Calculated properties

According to r2SCAN, the zirconium vanadium gallium nitride Zr2VGaN (#36) has a mean distance from V to its 2 nearest neighbours of 2.060 Å. According to PBEsol, the zirconium titanium vanadium oxide ZrTiVO (#71) has a mean distance from V to its 2 nearest neighbours of 2.021 Å.